Simulation summary

F at an interstitial site in amorphous InGaZnO4 formed by cooling at 3 K/ps, charge -1, as a fluoride ion, with F bonded to Zn at 2.09 Å, Ga at 2.13 Å, In at 2.32 Å; r2SCAN meta-GGA (remark: a learned potential made the glass); highest harmonic frequency from a partial Hessian of the defect atoms only 342 cm-1; QTAIM charge of that F atom -0.81 e